Simulation summary

We ran rev-vdW-DF2//r²SCAN+rVV10 on the etch step *RuF2 + *F → RuF3(g) (the Ru is an adatom, and takes F from the terrace) on Ru(10-10) with 4.4 F per nm² on its terrace (0.92 nm² cell) (remark: not checked against measurements; its electronic state is in doubt; r2SCAN+rVV10's magnetism here may be an artefact; the open-shell product is less sure) and found that its reaction energy with the separated products as the final state is 4.79 eV and its E<sub>des</sub> of the gaseous product is 4.75 eV.

We ran rev-vdW-DF2 on CH<sub>2</sub>N* → CH<sub>2</sub>* + N* on the Al-terminated Ni<sub>2</sub>Al<sub>3</sub>(10-11) surface (remark: not checked against measurements) and found that its ΔE<sub>rxn</sub> (species adsorbed separately) is -1.19 eV.

We ran RPBE//r²SCAN+rVV10 on the reaction WF6 → WF5* + F* (dissociative adsorption) on W(110), with half a layer of O in threefold hollows (2×1) (1.13 nm² cell) (remark: not checked against measurements; a structure isn't fully relaxed) and found that its reaction energy ΔE, separated reactants → product is 0.50 eV.

We ran RPBE//r²SCAN+rVV10 on the etch step (*NH)3SiF + HF(g) + NH3(g) → (*NH)2SiF2 + *NH2 + NH3(g) (HF breaking the Si-N back bond, with NH3 as the proton's relay; NH in place of three of the site's O neighbours) on α-cristobalite SiO2(101) with 4.9 single silanols per nm² (1.63 nm² cell) (remark: not checked against measurements) and found that its energy of the separated products relative to the separated reactants is 0.11 eV, its energy of reaction at the most favorable site found, from isolated reactants to desorbed products is -0.31 eV, its reaction energy from the separated reactants to the adsorbed products, before desorption is -0.24 eV and its E<sub>des</sub> of the gaseous product is 0.35 eV.